Simulation summary

[DFT-r2SCAN] tetragonal Mg4Sb2O (space group I4/mmm, tetragonal): ∂E_g/∂p = 31.6 meV/GPa, calculated band-gap deformation potential dE_g/d ln V = -2.16 eV, calculated dE_g^dir/d ln V = -1.87 eV, inverse volume compressibility = 68.4 GPa
[DFT-r2SCAN] Ni2RuInB (space group P4/mmm): In 5p PDOS per atom integrated over occupied states = 2.1, E_F-referenced center of mass of the occupied In 5p partial DOS = -3.59 eV, B 2p PDOS per atom integrated over occupied states = 2.6, E_F-referenced center of mass of the occupied B 2p partial DOS = -4.59 eV
[r2SCAN + spin-orbit coupling] cubic YCo4Zn (space group F-43m, cubic): spin-only saturation magnetization μ₀M_s = 0.83 T
[DFT-r2SCAN] NbRhPdCu (space group I-4m2): ε_2^inter(3 eV) = 22, ε_2^inter(5 eV) = 9.0
[r2SCAN+rVV10] trigonal LiCaSbCl6 (space group P-31c, trigonal): average Bader volume per Li atom = 3.7 Å³, average Bader volume per Ca atom = 13.1 Å³, average Bader volume per Sb atom = 18.6 Å³, average Bader volume per Cl atom = 31.1 Å³
[r2SCAN+U] tetragonal Mg14CoFeO16 (space group P4/mmm, tetragonal): net magnetization = 0.00 Bohr magnetons per atom
[DFT-r2SCAN] orthorhombic Pb2YAlS5 (space group Cmc2_1, orthorhombic): average QTAIM charge of Pb = 1.12 e, average QTAIM charge of Y = 2.02 e, average QTAIM charge of Al = 2.33 e, average QTAIM charge of S = -1.32 e
[DFT-r2SCAN] tetragonal CuZn2GeSe4 (space group I-42m, tetragonal): visible transmittance T_vis at a film thickness of 10 nm = 66 %, width of the hyperbolic region = 0.27 eV, mean imaginary dielectric constant ε₂ due to interband transitions at wavelengths of 800 to 2500 nm = 2.5
[DFT-r2SCAN] LaMg2Sn (space group P4/mmm): nearest-neighbour bond length d(La–Sn) = 3.30 Å, d_NN(Mg–Mg) = 3.30 Å
[DFT-HSE06] monoclinic Na4PdIn3O8 (space group C2/m, monoclinic): calculated energy band gap = 2.21 eV
[DFT-r2SCAN] orthorhombic ZrIn2 (space group Cmmm, orthorhombic): electronic density of states at the Fermi level N(E_F) = 0.35 per eV per atom
[DFT-r2SCAN] tetragonal BaZrO3 (BZO) (space group I4/mcm, tetragonal): EFG V_zz (Ba) = -0.25 ×10²¹ V/m², EFG asymmetry parameter η at the Ba site = 0.00, unsigned quadrupole coupling constant (QCC) of Ba = 1.45 MHz, highest NQR transition frequency for Ba = 0.725 MHz, EFG V_zz (Zr) = 0.008 ×10²¹ V/m², EFG asymmetry parameter η at the Zr site = 0.00